Relaxed structures from a DFT study of B on O's site in Zn2SnO4 (P4122)

They can include metastable forms and reference structures, such as a clean host or a free molecule. Learned potentials proposed many of the starting structures, and made any amorphous part.

A periodic cell (BO63Sn16Zn32, charge +4, net moment 1 μB), relaxed in DD-RSH-CAM with forces of up to 0.25 eV/Å left:
112
Lattice="6.133 6.133 -8.6148 6.133 -6.133 -8.6148 -6.133 6.133 -8.6148" pbc="T T T"
Zn 4.736 6.143 -23.699
O 4.515 3.215 -21.666
O 4.549 6.065 -21.586
O 7.71 3.227 -21.46
Zn 6.115 4.75 -21.546
Zn 4.424 7.716 -20.547
O 2.913 4.562 -19.514
O 6.259 1.558 -19.377
Sn 7.589 3.077 -19.411
O 6.248 4.599 -19.428
O 2.951 1.61 -19.284
O 9.09 1.616 -19.302
O 2.887 7.731 -19.305
Zn 4.548 4.559 -18.393
O 1.587 2.945 -17.351
O 7.742 2.877 -17.37
O 1.702 9.121 -17.373
O 1.674 0.064 -17.301
Zn 6.163 1.404 -17.271
O 1.557 6.227 -17.302
Sn 3.032 7.542 -17.29
O 10.721 0.089 -17.184
Zn 0.032 1.38 -17.248
Sn 9.239 1.433 -17.248
Sn 3.069 1.532 -17.228
O 4.564 2.969 -17.169
O 4.485 6.191 -17.209
O 4.566 0.159 -17.129
Zn 1.558 4.58 -16.21
Zn 7.857 4.334 -16.105
Zn 1.497 10.732 -16.121
O 3.199 7.822 -15.261
O -0.059 1.56 -15.156
O 6.08 1.649 -15.162
O 9.347 1.603 -15.196
O 3.24 1.668 -15.189
O 6.086 4.696 -15.174
O -0.128 7.737 -15.174
Sn -1.406 3.042 -15.107
Sn 4.739 3.146 -15.146
O -0.064 4.55 -15.092
Zn -1.368 6.12 -15.101
Sn -1.506 9.22 -15.093
O 9.294 -1.572 -14.994
O 6.013 -1.536 -15.001
Zn 4.744 0.093 -15.032
O 3.223 4.593 -14.986
O -0.124 10.684 -15.039
Zn 4.4 6.251 -14.882
Zn 1.58 1.518 -14.069
Zn 7.696 1.56 -14.012
Zn 1.477 7.741 -14.013
O 4.609 3.248 -13.082
Zn 0.075 4.762 -13.119
O 4.525 -2.91 -13.011
O 4.528 -0.057 -12.979
O -1.521 3.228 -13.037
Zn 6.176 4.799 -12.958
O -1.507 6.024 -12.966
Sn 3.055 -1.435 -12.947
Zn 6.123 -1.363 -12.897
Sn 9.182 -1.428 -12.94
O 7.7 -0.062 -12.886
O 1.622 3.211 -12.894
O 7.753 3.229 -12.852
Sn -3.019 4.692 -12.935
Sn 3.116 4.671 -12.943
O 1.607 6.037 -12.893
O 4.556 6.064 -12.927
O 7.711 -2.906 -12.832
O 1.572 -0.053 -12.842
Zn 4.646 1.581 -11.927
Zn -1.542 7.693 -11.861
O 2.946 -1.597 -10.897
Sn 1.535 3.164 -10.879
O -3.228 4.528 -10.903
O 2.993 4.582 -10.892
Sn 7.594 -3.057 -10.788
O 6.226 -1.577 -10.839
Zn 1.522 -0.089 -10.762
Zn 7.495 0 -10.797
Sn 7.545 3.074 -10.81
O 6.228 4.575 -10.842
Zn 1.566 6.25 -10.85
O 6.247 -4.548 -10.718
O 6.182 1.604 -10.704
O 2.786 1.624 -10.608
O -0.237 2.037 -10.455
Zn 4.617 -1.597 -9.717
Zn 4.644 4.615 -9.684
Zn -2.196 4.771 -9.366
B -0.258 2.66 -9.245
O 0.98 3.054 -8.78
O 1.716 -0.049 -8.704
O 1.598 6.203 -8.75
O 4.601 0.056 -8.59
Sn 3.132 1.35 -8.62
Zn 6.141 1.38 -8.624
O -1.441 2.99 -8.606
O 4.545 -3.21 -8.528
O 4.413 2.944 -8.537
Zn 0.097 0.285 -7.865
Zn 1.492 4.731 -7.468
O 3.13 1.607 -6.621
O 3.28 -1.593 -6.357
O -0.148 1.544 -6.401
Sn -1.42 3.096 -6.399
O -2.915 4.539 -6.396
Zn 1.566 1.578 -5.316
O 1.627 -0.086 -4.27
Zn -1.515 1.592 -3.2
Zn 1.393 0.028 -2.182

A periodic cell (BO63Sn16Zn32, charge +3), relaxed in DD-RSH-CAM with forces of up to 0.19 eV/Å left:
112
Lattice="6.133 6.133 -8.6148 6.133 -6.133 -8.6148 -6.133 6.133 -8.6148" pbc="T T T"
Zn 4.808 6.131 -23.684
O 4.566 3.184 -21.655
Sn 3.094 4.655 -21.55
O 4.589 6.012 -21.594
Zn 6.171 4.721 -21.538
O 7.761 3.18 -21.447
Zn 4.419 7.637 -20.576
O 2.949 4.525 -19.516
Sn 7.62 3.076 -19.391
O 6.293 4.599 -19.417
O 6.275 1.565 -19.334
O 9.125 1.629 -19.272
O 2.892 7.706 -19.307
O 2.972 1.595 -19.248
Zn 4.586 4.53 -18.357
O 1.624 9.045 -17.354
O 1.631 0.097 -17.271
O 7.747 0.126 -17.322
O 7.763 2.927 -17.34
O 1.571 2.958 -17.343
O 1.563 6.178 -17.296
Sn 3.025 7.511 -17.275
Zn 0.038 1.407 -17.215
Sn 3.036 1.548 -17.17
Zn 6.163 1.48 -17.225
Sn 9.26 1.479 -17.217
O 4.469 6.124 -17.157
Zn 0.048 7.512 -17.228
O 10.732 0.111 -17.141
O 4.558 0.239 -17.087
O 4.548 2.973 -17.102
Zn 7.737 4.486 -16.092
Zn 1.555 4.573 -16.147
O 3.252 7.758 -15.257
O 9.356 1.595 -15.17
Zn 4.75 0.042 -15.053
O -0.042 1.583 -15.073
O 6.071 1.61 -15.119
O 3.194 1.66 -15.123
Sn -1.418 3.047 -15.061
Sn 4.707 3.096 -15.059
O -0.066 7.69 -15.117
Sn -1.421 9.188 -15.084
O 9.369 -1.595 -14.986
O -0.039 4.512 -14.973
O 6.052 4.6 -15.041
Zn -1.309 6.096 -15.031
Zn 4.645 6.126 -15.023
O -0.06 10.665 -15.029
O 3.182 4.541 -14.924
Zn 7.698 1.567 -13.989
Zn 1.55 7.666 -13.986
Zn 1.571 1.562 -13.922
Sn 3.11 -1.498 -12.975
O 4.593 -0.139 -13.031
O -1.581 3.192 -13.004
O 4.554 3.21 -13.009
O 4.549 6.064 -12.986
Zn 6.165 -1.435 -12.939
O 1.627 -0.111 -12.851
O 7.74 -0.115 -12.928
Zn 0.038 4.634 -12.937
Sn 3.089 4.674 -12.893
Zn 6.151 4.773 -12.932
O -1.512 5.982 -12.895
O 7.748 -2.95 -12.85
O 7.741 3.21 -12.827
O 1.557 6 -12.81
O 1.585 3.215 -12.544
Zn 4.675 1.491 -11.925
Zn -1.518 7.681 -11.846
O 3.019 -1.653 -10.915
O 6.255 -1.605 -10.866
O -3.288 4.574 -10.901
Sn 7.615 -3.085 -10.793
Zn 1.659 -0.116 -10.8
Zn 7.517 -0.024 -10.81
Sn 7.549 3.059 -10.787
O 6.225 4.563 -10.832
O 3.026 4.688 -10.837
Zn 1.597 6.269 -10.8
O 6.248 -4.556 -10.719
O 3.067 1.408 -10.704
O 6.232 1.554 -10.732
Sn 1.811 3.085 -10.493
O -0.288 1.768 -10.371
O -0.294 4.109 -10.364
B -0.729 2.94 -9.851
Zn 4.667 -1.6 -9.705
Zn -1.917 5.023 -9.68
Zn 4.684 4.636 -9.638
O 1.711 -0.015 -8.712
O -1.587 2.96 -8.741
Sn 3.219 1.322 -8.636
O 4.592 -3.204 -8.491
O 4.666 0.006 -8.529
Zn 0.047 0.863 -8.497
O 4.566 2.908 -8.527
Zn -4.576 4.579 -7.549
Zn 1.593 4.914 -7.343
O -0.055 1.579 -6.64
O 3.214 1.592 -6.618
Sn -1.403 3.059 -6.499
O -0.076 4.547 -6.482
O 3.255 -1.593 -6.351
O -2.882 4.497 -6.418
Zn 1.578 1.549 -5.413
O -1.54 3.167 -4.472
Sn 3.071 -1.442 -4.322
O 1.599 -0.071 -4.294
Zn -1.497 1.556 -3.236
Zn 1.387 0.017 -2.164

A periodic cell (BO63Sn16Zn32, charge +2, net moment 1 μB), relaxed in DD-RSH-CAM with forces of up to 0.24 eV/Å left:
112
Lattice="6.133 6.133 -8.6148 6.133 -6.133 -8.6148 -6.133 6.133 -8.6148" pbc="T T T"
Zn 4.706 6.113 -23.693
O 4.551 3.186 -21.628
Zn 6.127 4.738 -21.554
O 4.554 6.042 -21.578
Sn 3.081 4.665 -21.484
O 7.707 3.214 -21.436
Zn 4.588 7.671 -20.455
O 2.927 4.512 -19.457
O 6.201 1.643 -19.379
Sn 7.566 3.134 -19.389
O 6.204 4.596 -19.422
O 2.931 1.557 -19.258
O 9.049 1.614 -19.307
O 2.962 7.711 -19.261
Zn 4.565 4.57 -18.299
O 1.573 0.059 -17.269
Zn 6.047 1.529 -17.286
Sn 9.222 1.488 -17.271
O 1.583 2.901 -17.331
O 7.716 2.907 -17.344
O 1.58 6.207 -17.278
O 1.604 9.046 -17.323
O 10.631 0.078 -17.196
Sn 3.037 1.435 -17.201
O 4.533 6.187 -17.156
Zn 0.013 7.515 -17.23
Sn 3.058 7.559 -17.214
O 4.553 0.103 -17.138
O 4.522 2.924 -17.117
Zn 1.573 4.561 -16.194
Zn 7.685 4.563 -16.124
Zn 1.53 10.696 -16.136
O 3.187 1.593 -15.159
O 9.305 1.57 -15.228
O 3.204 7.682 -15.161
Zn 4.764 -0.013 -15.051
O -0.111 1.553 -15.135
O 6.054 1.567 -15.148
Sn -1.467 3.033 -15.098
Sn 4.687 3.045 -15.065
O -0.097 4.516 -15.116
Zn -1.404 6.104 -15.095
Zn 4.747 6.109 -15.065
O -0.102 7.681 -15.124
Sn -1.444 9.174 -15.06
O 3.201 4.507 -14.962
O 6.049 4.535 -15.016
O -0.113 10.678 -15.033
O 5.999 -1.634 -14.88
O 9.342 -1.639 -14.908
Zn 1.527 1.522 -14.016
Zn 7.678 1.513 -13.991
Zn 1.542 7.723 -14.039
Zn 0.063 4.696 -13.151
O 4.493 -2.968 -12.99
O 4.554 -0.108 -12.976
O -1.529 3.195 -13.029
O 4.551 3.175 -13.023
O 1.584 6.007 -12.958
O 4.579 6.029 -12.974
Sn 3.059 -1.446 -12.927
Zn 6.122 -1.416 -12.859
O 1.567 -0.083 -12.868
O 7.724 -0.112 -12.854
Sn -3.024 4.651 -12.902
Sn 3.114 4.661 -12.932
Zn 6.169 4.709 -12.917
O -1.503 5.981 -12.94
O 7.746 -2.969 -12.804
O 7.771 3.176 -12.808
O 1.531 3.251 -12.76
Zn 4.664 1.512 -11.876
Zn -1.583 7.672 -11.862
Zn 1.438 6.376 -11.071
O 2.922 -1.579 -10.871
O -3.159 4.503 -10.852
O 2.976 4.531 -10.89
Sn 7.586 -3.102 -10.764
O 6.233 -1.608 -10.811
Zn 1.395 -0.003 -10.785
Zn 7.545 -0.024 -10.757
Sn 1.6 2.994 -10.755
Sn 7.606 3.036 -10.762
O 6.252 4.526 -10.819
O 6.224 -4.587 -10.708
O 3 1.504 -10.717
O 6.25 1.556 -10.711
O 0.112 1.653 -10.658
O 0.374 4.666 -10.166
Zn 4.599 -1.56 -9.71
Zn 4.628 4.561 -9.681
Zn -1.722 4.564 -9.508
B 1.076 4.998 -9.028
O 1.478 6.283 -8.881
O 1.566 0.069 -8.668
Zn 6.128 -4.773 -8.617
O 4.57 0.057 -8.561
Zn -0.049 1.284 -8.618
Sn 3.108 1.378 -8.635
O 4.54 -3.206 -8.533
O -1.591 2.896 -8.465
O 4.535 2.914 -8.502
Zn 1.535 4.162 -7.199
O 3.179 1.592 -6.575
O -0.051 1.591 -6.542
Sn -1.484 3.024 -6.407
O -2.946 4.512 -6.353
O 3.218 -1.612 -6.346
Zn 1.554 1.496 -5.343
O 1.623 -0.127 -4.239
Zn -1.522 1.534 -3.232
Zn 1.407 -0.024 -2.144

A periodic cell (BO63Sn16Zn32, charge +1), relaxed in DD-RSH-CAM with forces of up to 0.23 eV/Å left:
112
Lattice="6.133 6.133 -8.6148 6.133 -6.133 -8.6148 -6.133 6.133 -8.6148" pbc="T T T"
Zn 4.705 6.115 -23.693
O 4.549 3.183 -21.629
Zn 6.124 4.733 -21.564
O 4.548 6.041 -21.587
O 7.706 3.203 -21.451
Sn 3.082 4.661 -21.488
O 2.925 4.512 -19.457
O 6.189 1.661 -19.398
Sn 7.568 3.135 -19.406
O 6.202 4.595 -19.444
O 9.057 1.627 -19.321
O 2.962 7.704 -19.262
O 2.928 1.559 -19.249
Zn 4.576 4.572 -18.309
O 7.601 0.244 -17.555
O 7.718 2.927 -17.358
O 1.569 0.062 -17.263
Sn 9.222 1.507 -17.283
Zn 6.043 1.557 -17.297
O 1.581 2.906 -17.322
O 1.565 6.21 -17.275
O 1.611 9.048 -17.324
O 10.634 0.097 -17.192
Sn 3.033 1.435 -17.19
O 4.519 6.173 -17.153
Sn 3.053 7.554 -17.215
O 4.552 0.107 -17.134
O 4.517 2.929 -17.114
Zn 1.569 4.571 -16.179
Zn 7.682 4.567 -16.132
Zn 1.529 10.691 -16.134
O 3.18 1.598 -15.151
O 9.302 1.58 -15.233
O 3.202 7.668 -15.164
Zn 4.783 -0.028 -15.06
O -0.108 1.565 -15.125
O 6.057 1.567 -15.147
Sn -1.468 3.041 -15.096
Sn 4.684 3.042 -15.059
O -0.102 4.527 -15.106
Zn -1.435 6.117 -15.117
Zn 4.74 6.098 -15.058
O -0.101 7.675 -15.116
Sn -1.445 9.169 -15.068
O 6.045 4.528 -15.01
O -0.115 10.679 -15.035
O 9.346 -1.638 -14.901
O 3.191 4.496 -14.942
O 5.989 -1.656 -14.839
Zn 1.526 1.544 -13.972
Zn 7.681 1.515 -13.989
Zn 1.539 7.705 -14.037
Zn 0.069 4.678 -13.13
O 4.483 -2.99 -12.995
O 4.563 -0.129 -13.007
O -1.532 3.193 -13.03
O 4.567 3.172 -13.023
O 4.576 6.016 -12.97
Sn 3.059 -1.456 -12.946
O 1.559 -0.109 -12.91
O 7.723 -0.117 -12.857
Sn 3.11 4.64 -12.899
Sn -3.018 4.654 -12.897
Zn 6.17 4.709 -12.914
O -1.499 5.976 -12.929
O 1.587 5.999 -12.949
O 7.747 -2.973 -12.79
Zn 6.117 -1.43 -12.845
O 7.777 3.177 -12.805
O 1.532 3.248 -12.696
Zn 4.664 1.486 -11.889
Zn -1.587 7.672 -11.87
Zn -1.524 1.532 -11.836
Zn 4.606 7.657 -11.847
Zn 1.426 6.368 -11.064
O 2.93 -1.597 -10.895
O 3.01 4.53 -10.873
Sn 7.581 -3.101 -10.752
O 6.227 -1.605 -10.8
Zn 1.42 0 -10.811
Zn 7.545 -0.02 -10.757
O 3.027 1.4 -10.831
Sn 7.615 3.036 -10.758
O -3.143 4.501 -10.846
O 6.268 4.532 -10.815
O 6.223 -4.586 -10.702
O 0.095 1.618 -10.686
O 6.261 1.556 -10.725
Sn 1.647 2.948 -10.643
O 0.391 4.692 -10.129
Zn 4.572 -1.514 -9.704
Zn 4.637 4.563 -9.67
Zn -1.675 4.556 -9.514
B 1.058 5.072 -8.977
O 1.553 0.011 -8.681
Sn 3.027 1.446 -8.672
Zn 6.128 -4.766 -8.608
O 4.518 0.102 -8.568
Zn -0.036 1.247 -8.644
Zn 6.111 1.392 -8.628
O 4.538 -3.185 -8.531
O -1.588 2.883 -8.467
O 4.59 2.927 -8.498
Zn 1.525 4.255 -7.2
O 3.188 1.589 -6.568
O -0.053 1.564 -6.542
Sn -1.475 3.004 -6.411
O -2.943 4.491 -6.369
O 3.215 -1.612 -6.339
Zn 1.564 1.499 -5.358
O 1.626 -0.123 -4.235
Zn 1.413 -0.02 -2.142

A periodic cell (BO63Sn16Zn32, net moment 1 μB), relaxed in DD-RSH-CAM with forces of up to 0.26 eV/Å left:
112
Lattice="6.133 6.133 -8.6148 6.133 -6.133 -8.6148 -6.133 6.133 -8.6148" pbc="T T T"
Zn 4.749 6.136 -23.691
O 6.079 4.575 -23.627
O 4.573 3.227 -21.62
O 4.566 6.059 -21.582
Sn 3.089 4.701 -21.545
Zn 6.143 4.753 -21.533
O 7.777 3.169 -21.447
Zn 4.556 7.686 -20.48
O 2.922 4.544 -19.502
O 6.238 4.551 -19.46
Sn 7.602 3.072 -19.395
O 2.924 1.611 -19.291
O 6.226 1.602 -19.342
O 9.085 1.603 -19.298
O 2.898 7.74 -19.3
Zn 4.574 4.508 -18.37
O 1.576 2.945 -17.353
O 7.727 2.908 -17.351
O 1.566 9.082 -17.355
O 1.565 0.111 -17.293
O 7.705 0.165 -17.29
O 1.575 6.247 -17.269
Sn 3.041 7.627 -17.261
O 4.538 0.133 -17.184
O 10.697 0.104 -17.177
Zn 6.123 1.434 -17.234
Sn 3.047 1.47 -17.235
Sn 9.22 1.467 -17.249
O 4.45 6.15 -17.178
O 4.517 2.946 -17.111
Zn 1.505 4.588 -16.168
Zn 7.658 4.477 -16.116
O 3.176 1.601 -15.172
O 9.327 1.599 -15.191
O 3.369 7.716 -15.205
Zn 4.694 0.075 -15.054
O -0.09 1.596 -15.107
O 6.037 1.632 -15.118
Sn -1.468 3.067 -15.065
Sn 4.645 3.069 -15.054
Zn 4.459 6.007 -15.093
O 0.022 7.731 -15.111
Sn -1.384 9.201 -15.062
O 9.396 -1.562 -14.956
O 6.016 -1.426 -14.997
O -0.092 4.54 -14.999
O 5.957 4.614 -15.04
Zn -1.284 6.156 -15.007
O 3.113 4.489 -14.921
Zn 7.682 1.563 -13.998
Zn 1.613 7.655 -13.97
Zn 1.524 1.572 -13.933
Sn 3.1 -1.503 -12.978
O 4.533 -0.089 -12.959
O -1.624 3.199 -13.018
O 4.513 3.188 -13.006
O 4.505 6.025 -13.001
Zn 6.137 -1.355 -12.937
O 1.617 -0.128 -12.908
O 7.729 -0.075 -12.878
Zn -0.003 4.676 -12.872
Zn 6.105 4.765 -12.937
O -1.566 6.012 -12.92
O 1.59 6.02 -12.85
O 7.743 -2.918 -12.843
O 7.69 3.231 -12.836
Sn 3.027 4.614 -12.824
O 1.549 3.175 -12.678
Zn -1.531 7.685 -11.857
Zn 4.581 7.679 -11.886
Zn 4.526 1.538 -11.801
O 2.988 -1.636 -10.932
Zn 1.533 -0.005 -10.865
O -3.261 4.572 -10.892
Sn 7.576 -3.06 -10.792
O 6.224 -1.573 -10.841
Zn 7.52 0.014 -10.776
O 0.056 1.487 -10.751
Sn 7.54 3.084 -10.791
O 2.9 4.529 -10.779
O 0.033 4.595 -10.82
O 6.187 4.573 -10.834
Zn 1.372 6.143 -10.76
O 6.215 -4.542 -10.748
O 6.207 1.581 -10.734
O 2.899 1.587 -10.626
Sn 1.352 3.075 -10.534
Zn 4.588 -1.544 -9.695
Zn -1.599 4.652 -9.724
Zn 4.58 4.558 -9.637
O 1.603 -0.186 -8.756
Zn -0.022 0.903 -8.845
Zn 6.128 -4.716 -8.611
Zn 6.111 1.425 -8.623
O -1.706 3.002 -8.588
O 4.553 -3.193 -8.507
O 4.573 0.068 -8.545
Sn 3.04 1.338 -8.526
O 4.604 2.917 -8.474
B 1.33 2.691 -8.073
Zn -4.591 4.602 -7.557
Zn 1.554 4.733 -7.535
O 0.405 2.051 -7.091
Sn -1.377 3.174 -6.612
O 3.422 1.494 -6.381
O -2.928 4.541 -6.403
O 3.177 -1.622 -6.345
Zn 1.778 1.59 -5.347
O -1.515 3.155 -4.544
Sn 3.05 -1.436 -4.317
O 1.555 -0.059 -4.306
Zn 1.369 0.008 -2.16

A periodic cell (BO63Sn16Zn32, charge -1), relaxed in DD-RSH-CAM:
112
Lattice="6.133 6.133 -8.6148 6.133 -6.133 -8.6148 -6.133 6.133 -8.6148" pbc="T T T"
Zn 4.766 6.131 -23.684
O 6.103 4.569 -23.615
O 4.591 3.223 -21.603
O 4.571 6.053 -21.583
Sn 3.099 4.698 -21.539
Zn 6.148 4.758 -21.521
O 7.788 3.151 -21.444
Zn 4.529 7.682 -20.505
O 2.927 4.543 -19.495
O 6.245 4.528 -19.459
Sn 7.607 3.056 -19.394
O 2.925 1.613 -19.287
O 6.231 1.584 -19.333
O 9.092 1.593 -19.289
O 2.887 7.747 -19.305
Zn 4.59 4.525 -18.364
O 1.572 2.95 -17.352
O 1.569 9.086 -17.357
O 1.566 0.112 -17.29
O 7.71 0.163 -17.265
O 7.727 2.905 -17.348
O 1.578 6.249 -17.269
Sn 3.048 7.631 -17.265
O 4.531 0.139 -17.181
O 10.706 0.108 -17.175
Zn 6.131 1.42 -17.223
Sn 3.043 1.476 -17.232
Sn 9.219 1.461 -17.238
O 4.468 6.167 -17.188
O 4.512 2.952 -17.108
Zn 1.509 4.594 -16.161
Zn 7.652 4.492 -16.129
O 3.171 1.604 -15.17
O 9.326 1.608 -15.183
O 3.366 7.715 -15.21
Zn 4.695 0.068 -15.051
O -0.092 1.602 -15.101
O 6.03 1.636 -15.113
Sn -1.473 3.074 -15.065
Zn 4.474 6.019 -15.099
O 0.032 7.729 -15.107
Sn -1.376 9.202 -15.055
O 6.007 -1.418 -14.972
Sn 4.639 3.072 -15.049
O -0.096 4.545 -15.003
O 5.954 4.612 -15.039
Zn -1.29 6.164 -15.015
O 9.46 -1.534 -14.927
O 3.114 4.494 -14.915
Zn 7.678 1.561 -13.999
Zn 1.626 7.645 -13.973
Zn 1.518 1.57 -13.91
Sn 3.108 -1.518 -12.978
O 4.535 -0.097 -12.955
O -1.645 3.208 -13.026
O 4.51 3.186 -13.003
O 4.498 6.021 -12.997
Zn 6.146 -1.353 -12.942
O 1.629 -0.144 -12.917
O 7.739 -0.07 -12.869
Zn -0.006 4.676 -12.869
Zn 6.101 4.777 -12.94
O -1.568 6.014 -12.923
O 7.749 -2.914 -12.843
O 7.682 3.239 -12.839
Sn 3.015 4.602 -12.803
O 1.588 6.018 -12.848
O 1.535 3.17 -12.674
Zn -1.525 7.682 -11.858
Zn 4.577 7.674 -11.885
Zn 4.519 1.526 -11.795
O 2.994 -1.654 -10.931
Zn 1.546 -0.007 -10.863
O -3.275 4.586 -10.901
Sn 7.578 -3.059 -10.795
O 6.226 -1.569 -10.836
Zn 7.523 0.019 -10.776
O 0.017 1.408 -10.849
Sn 7.535 3.089 -10.791
O 2.885 4.527 -10.77
O 0.001 4.606 -10.838
O 6.181 4.579 -10.837
O 6.215 -4.539 -10.746
O 6.21 1.581 -10.739
Zn 1.375 6.108 -10.733
O 2.926 1.548 -10.639
Sn 1.272 3.028 -10.496
Zn 4.58 -1.525 -9.688
Zn -1.607 4.662 -9.728
Zn 4.557 4.555 -9.637
Zn 0 0.959 -8.874
O 1.608 -0.182 -8.761
Zn 6.129 -4.712 -8.609
Zn 6.111 1.429 -8.622
O -1.724 3.021 -8.592
O 4.552 -3.189 -8.506
O 4.566 0.086 -8.54
Sn 3.028 1.382 -8.529
O 4.646 2.925 -8.472
B 1.329 2.739 -8.131
Zn -4.579 4.598 -7.551
Zn 1.619 4.665 -7.538
O 0.35 2.007 -7.062
Sn -1.347 3.165 -6.615
O 3.169 -1.617 -6.354
O 3.438 1.498 -6.365
O -2.92 4.528 -6.402
Zn 1.727 1.618 -5.431
O -1.517 3.14 -4.538
Sn 3.038 -1.416 -4.329
O 1.546 -0.038 -4.325
Zn 1.367 0.014 -2.165

A periodic cell (BO63Sn16Zn32, charge -2, net moment 1 μB), relaxed in DD-RSH-CAM with forces of up to 0.16 eV/Å left:
112
Lattice="6.133 6.133 -8.6148 6.133 -6.133 -8.6148 -6.133 6.133 -8.6148" pbc="T T T"
Zn 4.738 6.121 -23.684
O 4.561 3.204 -21.623
O 4.552 6.039 -21.583
Sn 3.081 4.679 -21.522
Zn 6.131 4.728 -21.54
O 7.738 3.182 -21.437
Zn 4.544 7.672 -20.489
O 2.936 4.542 -19.472
O 6.225 4.523 -19.462
Sn 7.591 3.049 -19.392
O 2.932 1.6 -19.273
O 6.227 1.571 -19.341
O 9.082 1.596 -19.283
O 2.91 7.729 -19.277
Zn 4.614 4.59 -18.318
O 1.579 0.098 -17.275
O 7.696 0.169 -17.254
O 1.591 2.937 -17.336
O 7.725 2.922 -17.347
O 1.576 6.237 -17.276
O 1.595 9.073 -17.344
O 4.547 0.105 -17.177
O 10.691 0.106 -17.176
Zn 6.13 1.417 -17.23
Sn 3.065 1.456 -17.225
Sn 9.205 1.463 -17.235
O 4.544 6.222 -17.185
Sn 3.065 7.603 -17.227
O 4.534 2.94 -17.12
Zn 1.541 4.6 -16.151
Zn 7.669 4.531 -16.145
Zn 1.545 10.707 -16.149
O 3.185 1.6 -15.175
O 9.327 1.603 -15.181
O 3.22 7.726 -15.187
Zn 4.708 0.018 -15.061
O -0.095 1.588 -15.116
O 6.033 1.595 -15.112
Sn -1.464 3.069 -15.072
Sn 4.668 3.07 -15.067
Zn 4.721 6.141 -15.063
Zn -1.389 6.159 -15.062
O -0.049 7.717 -15.114
Sn -1.445 9.192 -15.082
O 3.185 4.535 -14.965
O 6.026 4.548 -15.018
O -0.1 4.556 -15.029
O -0.073 10.684 -15.015
O 5.993 -1.507 -14.929
O 9.401 -1.541 -14.922
Zn 1.533 1.551 -13.952
Zn 7.677 1.55 -13.994
Zn 1.572 7.681 -14.005
O 4.54 -2.955 -13.039
O 4.542 -0.099 -12.974
O -1.626 3.196 -13.04
O 4.538 3.202 -13.031
O -1.592 6.038 -12.965
O 4.556 6.039 -12.983
Sn 3.077 -1.478 -12.946
Zn 6.127 -1.378 -12.904
O 1.584 -0.134 -12.926
O 7.728 -0.084 -12.861
Sn 3.063 4.68 -12.901
Zn 6.128 4.746 -12.92
Zn 0.002 4.762 -12.934
O 1.59 6.049 -12.898
O 7.741 -2.928 -12.812
O 1.585 3.202 -12.786
O 7.716 3.205 -12.819
Zn -1.533 7.677 -11.861
Zn 4.583 7.673 -11.862
Zn 4.564 1.53 -11.84
O 2.952 -1.642 -10.905
O -3.217 4.548 -10.871
O 0.008 4.621 -10.931
O 2.965 4.625 -10.899
Sn 7.584 -3.062 -10.775
O 6.225 -1.575 -10.811
Zn 1.437 -0.002 -10.812
Zn 7.533 0.012 -10.764
O 2.961 1.448 -10.761
O 0.028 1.465 -10.841
Sn 7.57 3.078 -10.771
O 6.214 4.563 -10.817
O 6.227 -4.548 -10.718
O 6.233 1.579 -10.738
Sn 1.368 3.044 -10.73
Zn 1.398 6.091 -10.733
Zn 4.56 -1.525 -9.695
Zn -1.516 4.59 -9.701
Zn 4.545 4.558 -9.667
O 1.568 -0.1 -8.728
Zn 0.036 1.279 -8.675
Zn 6.13 -4.737 -8.609
O 4.542 0.092 -8.559
Sn 3.014 1.407 -8.625
Zn 6.112 1.426 -8.615
B 1.534 2.97 -8.593
O 4.544 -3.191 -8.509
O 4.676 2.937 -8.497
O -1.649 2.961 -8.514
Zn 1.525 4.636 -7.493
O -0.11 1.545 -6.46
Sn -1.404 3.076 -6.487
O 3.318 1.52 -6.445
O -2.934 4.522 -6.373
O 3.187 -1.612 -6.348
Zn 1.592 1.564 -5.438
Sn 3.059 -1.445 -4.304
O 1.576 -0.084 -4.26
Zn 1.39 -0.002 -2.158
